DFT results

We ran PET-OMat-S (machine-learned potential) on Nb5VCN5 (P3m1, #156) and found that its formation enthalpy is -0.98 eV atom⁻¹.

We ran BEEF-vdW on ZnPb3S3Se (R3m) and found that its formation enthalpy is -0.55 eV atom⁻¹.

When the barium lutetium oxide BaLu2O3 (P-3m1, #164) is calculated with DFT (r2SCAN), the formation enthalpy is -2.95 eV atom⁻¹.

When Pb6S2Se3Te (C2/m, #12) is calculated with optB88-vdW (remark: doubtful: it includes the strain energy of another functional's geometry), the formation enthalpy is -0.59 eV atom⁻¹.

We ran RPA@PBEsol on Fe3PdO (Pm-3m) (remark: doubtful: it includes the strain energy of another functional's geometry) and found that its formation enthalpy is -0.39 eV atom⁻¹.

When Mg2Zn4TeSSe4 (C2/m) is calculated with PET-MAD-S 1.6 (machine-learned potential), the formation enthalpy is -0.79 eV atom⁻¹.

We ran rev-vdW-DF2 on ordered Mo0.25W0.75Te2 (P-6m2, #187) and found that its formation enthalpy is -0.06 eV atom⁻¹.

When YNiSi2 (R-3m) is calculated with DFT (r2SCAN), the formation enthalpy is -0.81 eV atom⁻¹.

When Ga3AlN2As2 (Pmm2, #25) is calculated with DFT (r2SCAN), the formation enthalpy is -0.34 eV atom⁻¹.

When the potassium lithium sulfide KLiS (P63/mmc, #194) is calculated with DFT (LDA), the formation enthalpy is -1.31 eV atom⁻¹.

We ran DFT-PBEsol on ordered AlSe0.5S0.5 (P2/m, #10) and found that its formation enthalpy is -0.69 eV atom⁻¹.

We ran DFT (r2SCAN) on InGa2Al3As4Bi2 (Cm, #8) and found that its formation enthalpy is -0.28 eV atom⁻¹.